DFT results

Formula; System; Functional; Remark; Result
V_In close to the interface of Al₂O₃ and In-terminated InP(001); 9.4 Å into the InP from interface 2, the lower cation-terminated (001) face of InP against Al2O3, at a site bonded to 4 P; HISS; "one site in one model; a metastable level in HSE06; the defect moves or rebonds away from this site; the same calculation in HSE06 missed its lab check"; "defect transition level (+1/0) above EV of InP 1.47 eV; defect transition level (0/-1) above EV of InP 1.56 eV; defect transition level (-1/-2) above EV of InP 0.71 eV"
an In dangling bond (backed by two P and one O) near the interface of HfO2 on In-terminated InP(001); 1.0 Å into the InP from interface 2, the lower cation-terminated (001) face of InP against HfO2; DFT (r2SCAN); "one site in one model; one charge is only metastable; the carrier is trapped on other atoms nearby; the same calculation in HSE06 failed its lab check on Si and SiC"; "defect transition level (+1/0) above EV of InP 1.56 eV; defect transition level (+1/-1) above EV of InP 1.54 eV; defect transition level (0/-1) above EV of InP 1.53 eV"